Simulation summary

Compound & Space group & Case & Functional & Result \\
\hline
Cd6 Se1 Te5 & #8 & +2.25% biaxial strain in the (010) plane & hybrid DFT (HSE06) & volume 35.1 Å³/atom \\
intermetallic WRuAl2 & #139 & - & MACE-MPA-0 (machine-learned potential) & bulk modulus 204 GPa \\